compound; system; method; remark; result
clean amorphous InGaZnO4 surface; "N atom (in C2H6N; bonded to 2 C, and to Ga of the surface) of reacted ZrCp(NMe2)3 (split into C9H17N2Zr (on O and Zn) and C2H6N (on Ga)), at a coverage of 0.86/nm²"; r2SCAN+rVV10; "one small patch, and a learned potential made the glass; other products may be lower"; "shortest N–C bond 1.45 Å; N-C bond length (max) 1.46 Å; N–Ga bond length to the surface 1.86 Å; height relative to the topmost heavy atom of the surface before adsorption -0.2 Å"
amorphous SiO2 with 4.1×10¹⁴ OH/cm²; "RuO4 adsorbed on a full inhibitor layer of 1,2,4-triazole (bound by triazole + OH* → C2H2N3* + H2O; 3.4 per nm²), 1.45 nm² surface unit cell"; transition-state theory on HSE06-D3(BJ)//r2SCAN+rVV10; "not checked against measurements; one patch of a glass that a learned potential made; the slab has a lower form; with estimated vibrations"; "Arrhenius parameter Ea of molecular desorption at 250 °C 0.39 eV; base-10 logarithm of the rate constant for desorption of the intact molecule in s⁻¹ at 150 °C 10.7; base-10 logarithm of the rate constant for desorption of the intact molecule in s⁻¹ at 250 °C 11.6; base-10 logarithm of the rate constant for desorption of the intact molecule in s⁻¹ at 350 °C 12.2"